Computed values

| crystal | case | method | Bader charge of O (one atom 0.6 Å from the defect's centre) [e] | Bader charge of O (one atom 2.0 Å from the defect's centre) [e] | Bader charge of O (one atom 2.3 Å from the defect's centre) [e] | Bader charge of O (one atom 2.4 Å from the defect's centre) [e] | Bader charge of O (one atom 2.6 Å from the defect's centre) [e] | Bader charge of O (one atom 2.7 Å from the defect's centre) [e] |
|---|---|---|---|---|---|---|---|---|
| low quartz (SiO2) | defect pair of an Al dopant on a Si site and a C dopant on a Si site, charge state -1 | r²SCAN | -1.39 | -1.40 | -1.61 | -1.38 | -1.39 | -1.61 |